Simulation summary

DFT (r2SCAN) gives the (031) surface of KHg2InS4 (I222) a surface energy per unit area of 0.23 J/m^2. DFT (r2SCAN) predicts that the C2 Cl3 S1 Zr4(0001) surface (P$\bar{3}$m1) has a surface energy per unit area of 0.03 J/m^2. DFT (r2SCAN) gives the Ni1 Ta1(01$\bar{1}$5) surface (R$\bar{3}$m) a surface energy per unit area of 2.83 J/m^2. DFT (r2SCAN) gives the ε-Bi$_{2}$O$_{3}$(1 0 0) surface (Pccn) a surface energy per unit area of 0.21 J/m^2. DFT (r2SCAN) gives the Co1 Fe2(10$\bar{1}$2) surface (P$\bar{3}$m1) a surface energy per unit area of 2.67 J/m^2. DFT (r2SCAN) predicts that the (001) surface of KY2Au4 (I4/mmm) has a surface energy per unit area of 0.39 J/m^2. r²SCAN+rVV10 gives the (101) surface of Hg2Cd3SeS4 (I-4m2) a surface energy per unit area of 0.53 J/m^2. r²SCAN+U+rVV10 gives the (01-15) surface of TlFe(CO3)(SeO3) (R3) a surface energy per unit area of 0.42 J/m^2.